First-principles data

formula & symmetry & theory & bulk modulus [GPa] \\
\hline
calcium zinc oxide (Ca$_5$ZnO$_6$) & No. 12 & r2SCAN & 124 \\
H$_2$Si$_2$C$_2$O & No. 164 & r2SCAN & 56 \\
lutetium chromium oxide (Lu$_2$CrO$_6$) & No. 7 & r2SCAN & 114 \\
manganese scandium vanadium oxide (MnScVO$_4$) & No. 91 & r2SCAN & 168 \\
intermetallic Y$_2$RuIr & No. 51 & r2SCAN & 96 \\
Sc5Zr2N9 & P4/mmm & r2SCAN & 184 \\
barium arsenide (Ba$_4$As$_3$) & No. 220 & PBEsol & 34 \\
La$_2$Cu$_6$Ti$_7$TaO$_{24}$ & No. 148 & r2SCAN & 220 \\
CuZnSc$_2$GaO$_6$ & No. 10 & r2SCAN & 168 \\
NiZn$_{10}$Si$_9$P$_{20}$ & No. 82 & r2SCAN & 92 \\
KBaAlTe3 & Pnma & r2SCAN+rVV10 & 22 \\
HgIn2O4 & Fd-3m & r2SCAN+rVV10 & 147 \\